Calculated properties

orthorhombic GeSc₂SeTe₃(010) slab [Imm2], 14.5-Å-thick slab / DFT-r2SCAN / nearest-neighbor distance averaged over all atoms 2.713 Å / slab thickness d between the centres of the outermost atoms 12.15 Å / min. internuclear distance 2.460 Å
OsO2 [P42/mnm], (100) surface, 8.9 Å film / DFT-PBEsol / nearest-neighbor distance averaged over all atoms 1.938 Å / slab thickness d between the centres of the outermost atoms 8.738 Å / min. internuclear distance 1.928 Å